DFT results

compound, system, method, remark, thermodynamic threshold energy at 0 K [eV]
the gas-phase dissociative ionization e⁻ + tBu-amd → (CH3)3CNCNC(CH3)3 + CH3⁺ + 2 e⁻, "parent molecule: the neutral radical of the N,N'-di-tert-butylacetamidinato ligand", ωB97M-V//ωB97X-D3(BJ), not checked against measurements, 10.38
the gas-phase ion-pair formation e⁻ + PdS → Pd⁺ + S⁻ + e⁻, -, ωB97M-V//ωB97X-D3(BJ), "not checked against measurements; unsure, as CCSD(T) disagrees; includes a large, rough spin-orbit shift", 8.47
gas-phase DEA channel SbO(OH)₂ + e⁻ → SbO(OH)⁻ + OH, -, r2SCAN-D4//ωB97X-D3(BJ), not checked against measurements, 0.54
gas-phase negative-ion formation process InO + e⁻ → O + In⁻, -, PBE0-D3(BJ)//ωB97X-D3(BJ), not checked against measurements; an atom's spin-orbit lowering may be too small, 2.92
gas-phase ion-pair formation e⁻ + GeCl3(NHtBu) → GeCl3⁻ + NHtBu⁺ (rearranged) + e⁻, -, ωB97M-V//ωB97X-D3(BJ), not checked against measurements, 4.41
gas-phase DEA channel Pb(OH)₄ + e⁻ → Pb(OH)₃⁻ + OH, -, PBE0-D3(BJ)//ωB97X-D3(BJ), not checked against measurements, -1.18
gas-phase ion-pair formation e⁻ + PhCN → Ph⁺ + CN⁻ + e⁻, parent molecule: benzonitrile, ωB97M-V//ωB97X-D3(BJ), not checked against measurements, 9.92
the gas-phase dissociative ionization e⁻ + AgBr → Ag⁺ + Br + 2 e⁻, -, B2GP-PLYP-D3(BJ)//ωB97X-D3(BJ), "not checked against measurements; includes a large, rough spin-orbit shift", 10.29
the gas-phase dissociative ionization e⁻ + AlH(vinyl) → Al(vinyl) + H⁺ + 2 e⁻, -, CCSD(T)//ωB97X-D3(BJ), not checked against measurements, 15.53
gas-phase dissociative electron attachment e⁻ + TiCp → Ti⁻ + Cp, -, PBE0-D3(BJ)//ωB97X-D3(BJ), not checked against measurements; a ground state's spin is unsure, 3.40
gas-phase electron-impact dissociative ionization e + GaCl₃(PH₃) → GaCl₂(PH₃)⁺ + Cl + 2e, -, r2SCAN-D4//ωB97X-D3(BJ), not checked against measurements, 11.08
electron-impact dissociative attachment of MoS₃ gas forming MoS₂ and S⁻, -, B2GP-PLYP-D3(BJ)//ωB97X-D3(BJ), not checked against measurements; spin-contaminated, 2.79
the gas-phase dissociative electron attachment e⁻ + TiCpMe3 → TiMe3 + Cp⁻, -, ωB97M-V//ωB97X-D3(BJ), not checked against measurements, 1.87
gas-phase dissociative electron attachment e⁻ + Pt(MeCp)Me2 → PtMe2 + MeCp⁻, -, r2SCAN-D4//ωB97X-D3(BJ), not checked against measurements, 0.72
dissociative ionization of gaseous SeO(OH)₂ by electron impact to give SeO(OH) + OH⁺ + 2 e⁻, -, B2GP-PLYP-D3(BJ)//ωB97X-D3(BJ), not checked against measurements, 15.73
the gas-phase dissociative ionization e⁻ + C2F5Br → CF2Br + CF3⁺ + 2 e⁻, parent molecule: bromopentafluoroethane, r2SCAN-D4//ωB97X-D3(BJ), -, 12.69